Relaxed structures from a DFT study of a free-standing 1.88 nm thick (101) film of Os2Al3 (I4/mmm); 31 atomic layers, both faces Al-terminated and cut 0.59 Å above the next Al layer

They can include metastable forms, forms that only their symmetry keeps from distorting, and reference structures, such as a clean host or a free molecule. Many lattices were held, and may come from another functional.

A film (19 Al and 12 Os atoms), relaxed in PBEsol:
31
Lattice="3.1061 0 0 1.5531 7.2484 0 0 0 33.2" pbc="T T F"
Al 3.106 3.838 7.809
Al 3.106 6.899 8.109
Os 1.553 2.135 8.748
Os 1.553 5.235 9.256
Al 3.106 0.605 9.985
Al 3.106 3.33 10.531
Al 3.106 6.018 11.132
Os 1.553 1.524 11.758
Os 1.553 4.45 12.361
Al 1.553 7.19 12.978
Al 3.106 2.655 13.591
Al 3.106 5.365 14.158
Os 1.553 0.848 14.76
Os 1.553 3.81 15.411
Al 1.553 6.53 16.004
Al 3.106 1.997 16.6
Al 3.106 4.711 17.196
Os 1.553 0.184 17.789
Os 1.553 3.146 18.44
Al 1.553 5.877 19.042
Al 3.106 1.338 19.609
Al 3.106 4.051 20.222
Os 3.106 6.792 20.839
Os 1.553 2.469 21.442
Al 1.553 5.224 22.068
Al 3.106 0.663 22.669
Al 3.106 3.388 23.215
Os 3.106 6.006 23.944
Os 1.553 1.858 24.452
Al 1.553 4.343 25.091
Al 3.106 0.155 25.391

A film (19 Al and 12 Os atoms), relaxed in r2SCAN:
31
Lattice="3.1061 0 0 1.5531 7.2484 0 0 0 33.2" pbc="T T F"
Al 3.106 3.844 7.822
Al 3.106 6.889 8.133
Os 1.553 2.129 8.732
Os 1.553 5.232 9.257
Al 3.106 0.613 9.987
Al 3.106 3.325 10.536
Al 3.106 6.024 11.133
Os 1.553 1.519 11.752
Os 1.553 4.462 12.358
Al 1.553 7.196 12.979
Al 3.106 2.659 13.586
Al 3.106 5.368 14.155
Os 1.553 0.845 14.759
Os 1.553 3.818 15.409
Al 1.553 6.531 16.003
Al 3.106 1.997 16.6
Al 3.106 4.71 17.197
Os 1.553 0.176 17.791
Os 1.553 3.149 18.441
Al 1.553 5.874 19.045
Al 3.106 1.334 19.614
Al 3.106 4.046 20.221
Os 3.106 6.78 20.842
Os 1.553 2.474 21.448
Al 1.553 5.217 22.067
Al 3.106 0.668 22.664
Al 3.106 3.38 23.213
Os 3.106 6.009 23.943
Os 1.553 1.864 24.468
Al 1.553 4.353 25.067
Al 3.106 0.149 25.378

A film (19 Al and 12 Os atoms, net moment 0.9 μB), relaxed in r2SCAN:
31
Lattice="3.1061 0 0 1.5531 7.2484 0 0 0 33.2" pbc="T T F"
Al 3.106 3.846 7.82
Al 3.106 6.885 8.133
Os 1.553 2.128 8.724
Os 1.553 5.231 9.256
Al 3.106 0.609 9.989
Al 3.106 3.332 10.548
Al 3.106 6.025 11.135
Os 1.553 1.519 11.747
Os 1.553 4.462 12.359
Al 1.553 7.199 12.981
Al 3.106 2.659 13.587
Al 3.106 5.368 14.157
Os 1.553 0.845 14.76
Os 1.553 3.819 15.408
Al 1.553 6.533 16.004
Al 3.106 1.997 16.6
Al 3.106 4.709 17.196
Os 1.553 0.174 17.792
Os 1.553 3.148 18.44
Al 1.553 5.873 19.043
Al 3.106 1.335 19.613
Al 3.106 4.043 20.219
Os 3.106 6.779 20.841
Os 1.553 2.474 21.453
Al 1.553 5.217 22.065
Al 3.106 0.661 22.652
Al 3.106 3.384 23.211
Os 3.106 6.011 23.944
Os 1.553 1.865 24.476
Al 1.553 4.356 25.067
Al 3.106 0.147 25.38
